| Formula | Symmetry | Case | Theory | Remark | Result | expt. |
|---|---|---|---|---|---|---|
| Al₂NiIr₂Ru₃ | - | film, in (110) orientation,, about 8 Å thick, orientation given in the ordered crystal's axes, with gallium in place of the outermost aluminum | hybrid DFT (HSE06) | - | calculated bandgap energy 0.00 eV | - |
| 4Hc-tantalum diselenide | - | - | rMS-RPBEl | - | N(E) within ~0.4 eV of EF 0.647 states/eV per atom | - |
| ScRbO₂(110) slab | I4̄2d | film thickness 10.5 Å | SevenNet-0 (machine-learned potential) | - | surface formation energy 0.90 J m-2 | - |
| Ti₂SiN | R3̄m | - | PBEsol+DMFT | - | maximum dynamically screened moment of a d shell in the paramagnetic state 0.133 μB; maximum instantaneous local moment of a d shell 1.557 μB; ratio of the quasiparticle effective mass to the band mass 1.180 | - |
| NbTiCAs | P3̄m1 | - | DFT (r2SCAN) | - | N(E) within ~0.4 eV of EF 0.273 states/eV per atom | - |
| Y2PdSe | R-3m | - | DFT (r2SCAN) | - | cell parameter a 3.991 Å; lattice parameter c 21.26 Å | - |
| 2H-silicon carbide | - | beryllium-for-silicon substitution (Be_Si), substituted fraction x = 1/24 | hybrid DFT (HSE06) | - | calculated largest energy gap near the Fermi level 2.910 eV; calculated E_gap (HOMO-LUMO) 0.000 eV | undoped SiC (2H, P63mc): band gap 3.2 eV |
| Al₈Mn₄La | C2/m | - | DFT (LDA) | not the ground state | N(E) within ~0.4 eV of EF 0.649 states/eV per atom; DOS spin polarization near EF -37.21 %; maximum local spin moment 2.710 μB | - |
| Lu₄Y₄C₃N | C2/m | - | BLYP | - | N(E) within ~0.4 eV of EF 0.745 states/eV per atom | - |
| ordered YSc₁.₅In₁.₅N₄ | Cmm2 | phosphorus-for-nitrogen substitution (P_N) (next to 1 In, 3 Sc and 2 Y), substituted fraction x = 1/16 | DFT-PBEsol | - | calculated largest energy gap near the Fermi level 0.948 eV; calculated E_gap (HOMO-LUMO) 0.948 eV | - |
| ordered Mg₁.₅Zn₁.₅PdAu₂ | Imm2 | - | AM05 | - | N(E) within ~0.4 eV of EF 0.292 states/eV per atom | - |
| AlZr₂Mg | P4/mmm | neutral missing zirconium atom (V_Zr), 36 atoms/cell | hybrid DFT (HSE06) | - | N(E) within ~0.4 eV of EF 0.618 states/eV per atom | - |
| ZnCaBa | - | film, in (110) orientation,, ~11 Å thick, outermost Ba replaced by La | HISS | - | WF 3.12 eV | - |
| MoAlSb | - | (100) film, about 9 Å thick, with Ga for the outermost Al | DFT-PBEsol | - | N(E) within ~0.2 eV of EF 0.762 states/eV per atom | - |
| Ta₃B₄ | Immm | gallium-for-boron substitution (Ga_B) (9-fold site), substituted fraction x = 1/20 | hybrid DFT (HSE06) | - | N(E) within ~0.4 eV of EF 0.239 states/eV per atom | - |
| TiAl (titanium aluminide) | Pmma | (010) surface, film thickness 9.7 Å | r²SCAN+D3(BJ)-ATM | - | N(E) within ~0.2 eV of EF 1.047 states/eV per atom | - |